According to r2SCAN+rVV10, Pt_6 on TiN(111):NH, with NH in all sites of the next N layer (best structure from the search, no reaction with the substrate) (remark: this method missed its lab check; a larger cell may hold a lower, longer shape; rests on an intact structure that is metastable against reacting with the surface; an idealized termination) has an average adatom–adatom binding energy per atom of the cluster, isolated-adatom reference (positive = attractive) of 1.74 eV, an energy required to detach a single atom from the cluster onto the bare surface as an isolated adatom of 2.35 eV, a fragmentation energy, N → 4 + 2 atoms, both fragments adsorbed of 3.11 eV and a fragmentation energy, N → 3 + 3 atoms, both fragments adsorbed of 2.82 eV.

At the RPBE level, the clean TaC(100) surface with an adsorbed Ru_6 cluster (best structure from the search, no reaction with the substrate) (remark: the same calculation in r2SCAN+rVV10 missed its lab check; a larger cell may hold a lower, longer shape) shows an average adatom–adatom binding energy per atom of the cluster, isolated-adatom reference (positive = attractive) of 0.72 eV, an energy required to detach a single atom from the cluster onto the bare surface as an isolated adatom of 0.79 eV, an E_f/atom, referenced to the bulk metal of 1.04 eV, an E_b/n relative to isolated gas-phase atoms (positive = bound) of 4.94 eV, a fragmentation energy, N → 4 + 2 atoms, both fragments adsorbed of 1.09 eV and a fragmentation energy, N → 3 + 3 atoms, both fragments adsorbed of 0.89 eV.

At the HSE06+D3(BJ)//r2SCAN+rVV10 level, a 6-atom Au cluster on monolayer 1T-HfS2 (lowest form found, unreacted with the surface) (remark: the same calculation in r2SCAN+rVV10 missed its lab check; rests on an intact structure that is metastable against reacting with the surface; the program warned about an electronic state; the flat form isn't level) shows an average adatom–adatom binding energy per atom of the cluster, isolated-adatom reference (positive = attractive) of 1.25 eV.

At the r2SCAN+rVV10 level, the clean NiAl(110) surface with an adsorbed Ag_4 cluster (best structure from the search, no reaction with the substrate) (remark: this method missed its lab check; a larger cell may hold a lower, longer shape) shows an average adatom–adatom binding energy per atom of the cluster, isolated-adatom reference (positive = attractive) of 0.06 eV, an energy required to detach a single atom from the cluster onto the bare surface as an isolated adatom of 0.06 eV, an E_f/atom, referenced to the bulk metal of 0.26 eV, an E_b/n relative to isolated gas-phase atoms (positive = bound) of 2.91 eV and a fragmentation energy, N → 2 + 2 atoms, both fragments adsorbed of 0.08 eV.

At the DFT-PBEsol level, a 4-atom Ir cluster on the β-Si3N4(10-10) surface terminated by 4.5 NH2 and 4.5 NH per nm² (best structure from the search, no reaction with the substrate) (remark: the same calculation in r2SCAN+rVV10 missed its lab check; an atom lies within the surface; may include a change of the surface itself; rests on an intact structure that is metastable against reacting with the surface) shows an average adatom–adatom binding energy per atom of the cluster, isolated-adatom reference (positive = attractive) of 1.90 eV and an energy required to detach a single atom from the cluster onto the bare surface as an isolated adatom of 3.31 eV.

At the RPBE level, 6-atom nickel cluster on the (111) surface of copper (best structure from the search, no reaction with the substrate) (remark: the same calculation in r2SCAN+rVV10 missed its lab check) shows an average adatom–adatom binding energy per atom of the cluster, isolated-adatom reference (positive = attractive) of 0.70 eV, an energy required to detach a single atom from the cluster onto the bare surface as an isolated adatom of 1.04 eV, an E_f/atom, referenced to the bulk metal of 0.85 eV, an E_b/n relative to isolated gas-phase atoms (positive = bound) of 3.28 eV, a fragmentation energy, N → 4 + 2 atoms, both fragments adsorbed of 1.44 eV and a fragmentation energy, N → 3 + 3 atoms, both fragments adsorbed of 1.22 eV.

At the DFT-PBEsol level, Mo_3 cluster supported on a WS2 monolayer (best structure from the search, no reaction with the substrate) (remark: the same calculation in r2SCAN+rVV10 missed its lab check; the flat form isn't level) shows an average adatom–adatom binding energy per atom of the cluster, isolated-adatom reference (positive = attractive) of 1.99 eV, an energy required to detach a single atom from the cluster onto the bare surface as an isolated adatom of 3.06 eV, an E_f/atom, referenced to the bulk metal of 3.62 eV and an E_b/n relative to isolated gas-phase atoms (positive = bound) of 3.50 eV.

At the DFT-PBEsol level, 3-atom Ag cluster on the clean buckled-dimer Si(100)-p(2×2) surface (best structure from the search, no reaction with the substrate) (remark: the same calculation in r2SCAN+rVV10 missed its lab check; may include a change of the surface itself) shows an average adatom–adatom binding energy per atom of the cluster, isolated-adatom reference (positive = attractive) of 0.12 eV, an energy required to detach a single atom from the cluster onto the bare surface as an isolated adatom of 0.16 eV, an E_f/atom, referenced to the bulk metal of 0.36 eV and an E_b/n relative to isolated gas-phase atoms (positive = bound) of 2.73 eV.

At the DFT-PBEsol level, an adsorbed Ir5 cluster on an α-cristobalite SiO2(101) slab with areal densities of 2.4 nm⁻² for OSi(CH3)3 and 2.4 nm⁻² for OH (best structure from the search, no reaction with the substrate) (remark: the same calculation in r2SCAN+rVV10 missed its lab check; may include a change of the surface itself; an atom lies within the surface; rests on an intact structure that is metastable against reacting with the surface; a cluster reacted with the surface in this method; the flat form isn't level) shows an average adatom–adatom binding energy per atom of the cluster, isolated-adatom reference (positive = attractive) of 2.34 eV, an energy required to detach a single atom from the cluster onto the bare surface as an isolated adatom of 2.89 eV, an E_f/atom, referenced to the bulk metal of 3.43 eV, an E_b/n relative to isolated gas-phase atoms (positive = bound) of 4.94 eV and a fragmentation energy, N → 3 + 2 atoms, both fragments adsorbed of 4.87 eV.

At the r2SCAN+rVV10 level, a 3-atom Ir cluster on bare monoclinic HfO2(-111) (lowest form found, unreacted with the surface) (remark: this method missed its lab check; rests on an intact structure that is metastable against reacting with the surface) shows an average adatom–adatom binding energy per atom of the cluster, isolated-adatom reference (positive = attractive) of 1.70 eV, an energy required to detach a single atom from the cluster onto the bare surface as an isolated adatom of 2.65 eV, an E_f/atom, referenced to the bulk metal of 2.88 eV and an E_b/n relative to isolated gas-phase atoms (positive = bound) of 4.70 eV.

According to DFT-PBEsol, a 5-atom nickel cluster supported on hydroxylated α-Al2O3(0001) bearing 15.3 bridging OH per square nanometre (best structure from the search, no reaction with the substrate) (remark: the same calculation in r2SCAN+rVV10 missed its lab check; may include a change of the surface itself; a much lower form may have been missed; a cluster changed between flat and heaped in this method; the flat form isn't level) has an average adatom–adatom binding energy per atom of the cluster, isolated-adatom reference (positive = attractive) of 1.66 eV, an energy required to detach a single atom from the cluster onto the bare surface as an isolated adatom of 2.15 eV, an E_f/atom, referenced to the bulk metal of 2.30 eV, an E_b/n relative to isolated gas-phase atoms (positive = bound) of 3.16 eV and a fragmentation energy, N → 3 + 2 atoms, both fragments adsorbed of 2.75 eV.

At the DFT-PBEsol level, Ru3 cluster adsorbed on the bare (100) surface of distorted cubic TaN (best structure from the search, no reaction with the substrate) (remark: the same calculation in r2SCAN+rVV10 missed its lab check; rests on an intact structure that is metastable against reacting with the surface; a soft, vacancy-free slab, unlike the real crystal) shows an average adatom–adatom binding energy per atom of the cluster, isolated-adatom reference (positive = attractive) of 0.52 eV and an energy required to detach a single atom from the cluster onto the bare surface as an isolated adatom of 0.91 eV.

At the r2SCAN+rVV10 level, a 3-atom Pd cluster on Ru(0001), with a quarter layer of O in hcp hollows (2×2) (lowest form found, unreacted with the surface) (remark: this method missed its lab check; rests on an intact structure that is metastable against reacting with the surface; the slab's magnetism may be an artefact) shows an average adatom–adatom binding energy per atom of the cluster, isolated-adatom reference (positive = attractive) of 0.16 eV, an energy required to detach a single atom from the cluster onto the bare surface as an isolated adatom of 0.41 eV and an E_b/n relative to isolated gas-phase atoms (positive = bound) of 3.86 eV.

According to RPBE, the clean TiC(100) surface with an adsorbed Mo_4 cluster (best structure from the search, no reaction with the substrate) (remark: the same calculation in r2SCAN+rVV10 missed its lab check) has an average adatom–adatom binding energy per atom of the cluster, isolated-adatom reference (positive = attractive) of 1.14 eV, an E_f/atom, referenced to the bulk metal of 1.36 eV, an E_b/n relative to isolated gas-phase atoms (positive = bound) of 4.29 eV and a fragmentation energy, N → 2 + 2 atoms, both fragments adsorbed of 2.76 eV.

According to HSE06+D3(BJ)//r2SCAN+rVV10, Fe_2 cluster supported on a WSe2 monolayer (best structure from the search, no reaction with the substrate) (remark: the same calculation in r2SCAN+rVV10 missed its lab check; rests on an intact structure that is metastable against reacting with the surface) has an average adatom–adatom binding energy per atom of the cluster, isolated-adatom reference (positive = attractive) of 0.59 eV, an energy required to detach a single atom from the cluster onto the bare surface as an isolated adatom of 1.19 eV and an E_b/n relative to isolated gas-phase atoms (positive = bound) of 1.09 eV.

At the DFT-PBEsol level, the clean MgO(100) surface with an adsorbed Co_2 cluster (best structure from the search, no reaction with the substrate) (remark: the same calculation in r2SCAN+rVV10 missed its lab check) shows an average adatom–adatom binding energy per atom of the cluster, isolated-adatom reference (positive = attractive) of 1.12 eV, an energy required to detach a single atom from the cluster onto the bare surface as an isolated adatom of 2.24 eV, an E_f/atom, referenced to the bulk metal of 3.15 eV and an E_b/n relative to isolated gas-phase atoms (positive = bound) of 2.67 eV.